{"compound": "Ga5AlAs6", "space_group": "Pm", "method": "GFN1-xTB (tight binding)", "Hill shear modulus [GPa]": 26.87, "Hill-averaged Young's modulus [GPa]": 68.53}
{"compound": "CCd2In", "space_group": "#63", "method": "GGA-PBE", "formation enthalpy [eV/atom]": 0.9}
{"compound": "AlGaP2", "space_group": "#156", "method": "GFN1-xTB (tight binding)", "atomic volume [Å^3/atom]": 22}
{"compound": "AlCNbTi", "space_group": "#187", "method": "LDA", "density of states within about 0.4 eV of the Fermi energy [states/eV per atom]": 0.350}